First-principles data

PBEsol on HSE06 geometries predicts that the point defect Os_Zr in monoclinic zirconia (charge -3, spin 1/2, about C1 symmetry, nucleus: O with 1 Os at 1.97 Å and 2 Zr at 2.00 to 2.12 Å, 1.97 Å from the atom with the most spin) (remark: this charge is never the stable one) has an isotropic ¹⁷O HFCC of -0.87 MHz, a uniaxial hyperfine constant b of the oxygen-17 nucleus (A∥ = a + 2b) of -11.5 MHz, an e²qQ/h for ¹⁷O of -2.18 MHz and an atomic spin population (Voronoi partitioning) of 0.086 electrons. rev-vdW-DF2 gives the reaction Ru(chd)(CO)3* → Ru(chd)(CO)2* + CO* on Al-terminated RuAl(100) precovered with 4.3 C2H5 per nm² (1.61 nm² cell, chd: 1,3-cyclohexadiene) (remark: the saddle has no imaginary mode on a rigid slab; DFT didn't follow the whole path) a length of the breaking Ru-C bond in the transition state of 2.85 Å, a transition-state net Bader charge of the adsorbate of -2.60 e and a ΔE_ZPE‡ for the forward reaction of -0.06 eV. PW6B95-D3(BJ)//ωB97X-D3(BJ) gives the gas-phase formation of PtH(CH2CHCH2) and BH2CH2CHCH2 from Pt(CH2CHCH2)2 and BH3 via ligand exchange (remark: not checked against measurements) a ΔH_TS (298 K, singlet, step 1 of 2, vs. separated reactants) of 2.1 kJ/mol. HISS gives the N_Si point defect near the HfO2/Si(001) interface (1.8 Å deep in Si, interface 1, top HfO2/Si(001) interface) (remark: one site in one model; shallow levels aren't counted; includes a wider rearrangement of the stack) a stable charge state throughout the Si band gap of -1 e. HSE06 gives V_O+F near the interface of the Al-doped HfO2/SiO2 stack on Si(001) (0.5 Å into the amorphous SiO2 from interface 2, the first interface of SiO2 with HfO2) (remark: one site in one model; this method missed its lab check) an A_iso(29Si) of the atom with the highest spin population, q = 0 of -1269.6 MHz. rev-vdW-DF2//r2SCAN+rVV10 gives the reaction O-H* + GaI3 → O-GaI2* + HI (first ligand exchange) on hydroxylated β-Ga2O3(010), with 5.8 terminal OH and 5.8 bridging OH per nm² (1.37 nm² cell) (remark: not checked against measurements) an energy of adsorption before reaction, with negative values for bound states of -1.34 eV, a reaction energy from separated reactants to separated products of -0.71 eV, a reaction energy to the adsorbed product state, referenced to the separated reactants, before desorption of -0.70 eV and an E_des of the gaseous product of -0.01 eV. r2SCAN+rVV10//rev-vdW-DF2 gives HCHO(ads) → HCO(ads) + H(ads) on Ru(0001) at a CH2CHCH2 precoverage of 2.9 nm⁻² (lateral cell area: 1.02 nm²) (remark: the same calculation in rev-vdW-DF2 missed its lab check on clean surfaces' barriers; any barrier to entering the layer is left out) a transition-state energy referenced to the vapor-phase reactant of -1.60 eV. r2SCAN gives an O atom (bonded to 4 In; 3.62 Å from the defect) at an O vacancy (charge 0; the missing O was bonded to 4 In; nearest metals In at 2.0 Å, In at 2.1 Å, In at 2.5 Å, In at 2.7 Å and Ga at 3.4 Å) in amorphous In-Ga-Zn oxide (In:Ga:Zn = 4:1:1) (remark: not checked against measurements; a learned potential made the glass; with the core hole its sign may differ) an initial-state contribution to the O 1s binding energy shift from the average over O atoms in the defect-free film of -0.30 eV and an initial-state contribution to the O 1s binding energy shift, referenced to the same atom with no defect present of -0.30 eV. HSE06 predicts that interstitial N in 2H-MoTe2 in P63/mmc (remark: a lower state may be missing; this method missed its lab check on levels) has a zero-phonon transition energy for electron capture by the q = +1 defect of 0.84 eV, a reorganization energy for electron capture by the q = +1 defect of 0.05 eV, a PL band maximum ħω_max for radiative capture of a CBM electron in charge state +1 of 0.80 eV and an emission bandwidth at room temperature for electron capture by a center of charge +1 of 0.11 eV. r2SCAN+rVV10 on r2SCAN geometries gives Ti interstitial in a-LaAlO3 (q = +1, mean over supercells) (remark: not checked against measurements; a learned potential made the glass; charge or spin leaves the guest in some cells; an electronic state is unsure) an E_m (10 Å, from lowest-energy site) of 3.00 eV. r2SCAN ΔSCF on r2SCAN+rVV10 geometries predicts that a C atom (in a molecule with no bond to the surface; bonded to 3 H and Si; C-Si 1.86 Å; one of 3 alike) of intact adsorbed SiMe4 on clean amorphous InGaZnO4 surface (areal coverage of 0.86 per square nanometer) (remark: not checked against measurements; one small patch, and a learned potential made the glass) has a core-level C 1s binding-energy shift (relative to C bonded to 3 H and Si in gaseous SiMe4) of 0.42 eV, an initial-state part of the C 1s shift (relative to C bonded to 3 H and Si in gaseous SiMe4) of 1.23 eV and a final-state (screening) part of the C 1s shift (relative to C bonded to 3 H and Si in gaseous SiMe4) of -0.81 eV. r2SCAN+rVV10 on r2SCAN geometries gives an interstitial Ag atom in phosphosilicate glass with P/Si ratio 1/8 (total charge +1, E_F halfway between the band edges, sample mean over cells with the metal at each cell's lowest-energy site) (remark: not checked against measurements; the glass is a bond-switching model) a solution energy relative to bulk Ag of 1.20 eV and a solution energy with a gas-phase Ag atom as reference of -1.97 eV. harmonic transition-state theory on rev-vdW-DF2 gives the reaction AlH(CH3)Cl* → AlHCl* + CH3* on Al/Cu-terminated θ-CuAl2(101) (remark: this method missed its lab check on barriers) a lg(k_fwd/s⁻¹) at 200 °C of 6.8, a lg(k_fwd/s⁻¹) at 300 °C of 7.8, a lg(k_fwd/s⁻¹) at 400 °C of 8.5, a common logarithm of the rate constant of the back reaction in s⁻¹ per site, at 300 °C and unit coverages of 8.5 and a log10 of the reactive sticking coefficient at 300 °C of 0.0. HSE06-D3(BJ)//r2SCAN+rVV10 predicts that the reaction O-Si(SiCl3)Cl(OH)* + H2O → O-Si(SiCl3)(OH)2* + HCl (co-reactant's ligand exchange; following O-H* + Si2Cl6 → O-Si(SiCl3)Cl2* + HCl and then O-Si(SiCl3)Cl2* + H2O → O-Si(SiCl3)Cl(OH)* + HCl; the grafted Si is bonded to one O of the surface; SiCl3 = trichlorosilyl) on (101)-oriented alpha-cristobalite SiO2 with a silanol number of 4.9 OH/nm2 (all single silanols) (lateral cell size 1.63 nm²) has a lowest unoccupied energy level of the product slab with respect to vacuum, without any gaseous by-product of -1.68 eV. r2SCAN predicts that an O vacancy near the interface of amorphous Al2O3 on amorphous SiO2 (2.6 Å into the amorphous Al2O3 from interface 1, total charge 0, reaction: the O vacancy + H2 → 2 H on its cations) (remark: one path at one site in one model; only H's modes are counted, with one too many at the saddle; not checked against measurements) has a change in forward barrier height due to zero-point energy, for hydrogen of -0.055 eV, a zero-point vibrational energy (ZPVE) correction to the forward barrier height, deuterium case of -0.039 eV, a zero-point contribution to the barrier of the back reaction with hydrogen of -0.023 eV, a ΔZPE‡_rev (D) of -0.016 eV, a zero-point energy contribution to ΔE of reaction, with hydrogen of -0.032 eV and a ΔE_ZPE (reaction, D) of -0.023 eV. r2SCAN gives a Ga atom (bonded to 4 O; to 5 O without the defect; 2.18 Å from the defect) at an O vacancy (charge 0; the missing O was bonded to 2 In and 1 Ga; nearest metals In at 1.9 Å, In at 2.1 Å, Ga at 2.2 Å, In at 3.6 Å and In at 3.6 Å) in amorphous indium gallium oxide with an atomic In:Ga ratio of 2:1 (remark: not checked against measurements; a learned potential made the glass; it may ionize in a larger cell; with the core hole its sign may differ) an initial-state contribution to the Ga 1s binding energy shift from the average over Ga atoms in the defect-free film of 0.58 eV and an initial-state contribution to the Ga 1s binding energy shift, referenced to the same atom with no defect present of 0.44 eV.